## trigonal SnGeSe₄ (P3̄m1, #164), -2.4% uniaxial strain along [0001]
r2SCAN+D3(BJ) results
length of lattice vector a: 3.721 angstrom
lattice constant c: 12.05 angstrom
mass density: 5.830 g cm⁻³
avg. NN distance rNN: 2.638 angstrom
minimum distance from Sn to its nearest neighbors: 2.682 angstrom
d_max from Sn to its first coordination shell: 2.682 angstrom

## CsRbCl2 (P-3m1), +2% biaxial strain in the (0001) plane
MACE-MPA-0 (machine-learned potential) results
mean atomic volume: 41.2 Å^3/atom

## hexagonal KHgSb (P6₃/mmc, #194), -4.5% uniaxial strain along [1-100], other dimensions held
DFT (PBEsol) results
avg. NN distance rNN: 3.020 angstrom
minimum distance from Sb to its nearest neighbors: 2.710 angstrom
d_max from Sb to its first coordination shell: 2.712 angstrom

## monoclinic Sc₃In₂AlN₆ (C2/m, #12), -0.8% biaxial strain in the (001) plane
DFT (PBEsol) results
me*: 0.50 m0